* InP(110) (clean surface), Cl atom (in Cl3Ti; bonded to Ti; one of 3 alike) of the adsorbed product of the step TiCl4 → TiCl3* + Cl*, adsorbed at an areal density of 0.68/nm²: PBEsol ΔSCF on r²SCAN+rVV10 geometries (remark: its lab check passed, but had no case like this; the product may have lower forms) core-level Cl 2p3/2 binding energy (from the vacuum level of the adsorbate-free surface, calibrated to one measured line) 204.36 eV
* MoP in #187, bound N–vacancy pair, with the vacancy on the Mo site,, N coordinated by 3 P and 1 Mo: r²SCAN (remark: not checked against measurements) binding energy of interstitial N to the vacancy (positive if they attract, without zero-point energy) 0.87 eV, binding energy of interstitial N to the vacancy (positive if they attract, with zero-point energy) 0.90 eV
* Cs adatom on free-standing 1L 1H-MoSe2 with one V_Mo point defect, relaxed adsorbed position, 80 atoms per periodic cell of the sheet: r²SCAN+rVV10 highest filled level relative to the vacuum (on the atom's side) -4.20 eV, lowest empty level relative to the vacuum (on the atom's side) -3.78 eV
* VN in #187, Fe incorporated on the N sublattice (Fe(N)), chemical potentials bounded by the elemental phases or spontaneous vacancy formation, competing compounds not considered: r²SCAN (remark: not checked against measurements) solution energy (V-rich, Fe from bulk Fe) 5.86 eV, solution energy (N-rich, Fe from bulk Fe) 8.57 eV
* monoclinic HfO2(010) between TiN(001) electrodes, added C atom (bonded to 5 Ti at 2.04 to 2.16 Å; in the electrode's outer plane) at C on N's site (in the electrode's outer plane) in a stack: r²SCAN (remark: one small model of the interface; the stack has a lower, rebuilt form) Bader charge of C (ground state) -1.79 e
* Cl-decorated (20-21)[1-210] symmetric tilt grain boundary in hcp Ru, 1.39 at/nm² of solute: RPBE (remark: the same calculation in r2SCAN missed its lab check) segregation energy from its most stable site in bulk Ru (negative if bound) (most stable site) -1.34 eV
* interstitial molecular O2 in low-density amorphous InGaZnO4 (ρ = 4.75 g/cm³), mean over sites next to voids: DD-PBE0 (remark: a learned potential made the glass; not checked against measurements, and a related check on crystals missed) effective correlation energy U 0.57 eV
* tungstenite (WS2) in #194, vacancy–C complex (V(W)–C(S)), 2H, measured lattice constants, charge state -2, point group C1: HSE mean distance from C to 2 S neighbours (for the defect's C) 1.781 Å
* α-quartz SiO2(0001) with 9.7 F per nm², after replacing 2.8 O per nm² by 2 F each, 1.44 nm² cell: rev-vdW-DF2//r²SCAN+rVV10 shift of the vacuum level from the unmodified surface (against the potential deep in the slab) 0.04 eV
* cubic diamond (C), Sn–O complex (Sn(C)–O(C)), charge +1, spin 1/2, about Cs symmetry, nucleus: C with 4 C at 1.49 to 1.55 Å, 1.49 Å from the atom with the most spin, mean of 2 alike: PBEsol on HSE06 geometries isotropic ¹³C hyperfine coupling a -17.2 MHz, axial ¹³C hyperfine coupling b (A∥ = a + 2b) 2.15 MHz, net spin on the atom (in its Voronoi cell) 0.013 electrons
* alpha-Al2O3 in #167, Cl–Ca complex (Cl(O)–Ca(Al)), charge +2, spin 1, about C1 symmetry, nucleus: O with 4 Al at 1.88 to 2.11 Å and 1 O at 2.13 Å, 7.16 Å from the atom with the most spin: DD-PBE0 on HSE06 geometries isotropic ¹⁷O hyperfine coupling a -32.3 MHz, axial ¹⁷O hyperfine coupling b (A∥ = a + 2b) -40.1 MHz, quadrupole coupling eQVzz/h of ¹⁷O -8.63 MHz, net spin on the atom (in its Voronoi cell) 0.486 electrons
* Ni at the coincidence interface of Ir(111) with Si-terminated 3C-SiC(111), one solute atom per 0.77 nm², matched at 4:3 surface cells, rotated by 30°, SiC strained by 1.9% and 1.9%: RPBE (remark: the same calculation in r2SCAN missed its lab check; an idealized interface, with no sites tried inside the SiC; the conductor would break within itself first) Rice-Wang change in the work of separation per solute atom (negative if embrittling) (solute on the Ir fracture surface) 0.13 eV